At the HSE06@PBE level, HfZr2S6 (space group P-3m1, trigonal) shows a calculated Eg^dir of 2.680 eV.
At the HSE06@PBE level, hexagonal zinc sulfide (-1.2% biaxial strain parallel to (11-20)) shows a calculated Eg^dir of 3.270 eV. Experiment gives unstrained ZnS (2H, P63mc) a band gap of 3.91 eV (2 K, gap at Gamma).
At the r2SCAN+D3(BJ) level, SiGeN2F2 (space group Cmmm, orthorhombic) (under 4.5 GPa pressure) shows a calculated Eg^dir of 2.123 eV.
According to HSE06@PBE, ordered In0.25Ga0.75Te (space group P3m1, trigonal) has a calculated Eg^dir of 0.797 eV.
At the HSE06@PBE level, ZrSi3O8 (space group Fmm2, orthorhombic) (under uniaxial strain of -1% in the [001] direction) shows a calculated Eg^dir of 6.572 eV.
According to DFT-PBEsol, cubic SrTiO3 (space group Pm-3m) (at 3 GPa) has a calculated Eg^dir of 2.184 eV. When SrTiO3 (Pm-3m) at ambient pressure is measured, the smallest direct gap is 3.74 eV (photoelectrolysis quantum efficiency).
According to PBEsol+SOC, ordered Sc0.5Ga0.5N (space group P3m1, trigonal) (at the lattice parameters of InGaN2) has a calculated Eg^dir of 2.087 eV.
According to DFT-HSE06, BiAsSTe2 (space group R3m, rhombohedral) (at the lattice parameters of BiSbSTe2) has a calculated Eg^dir of 0.376 eV.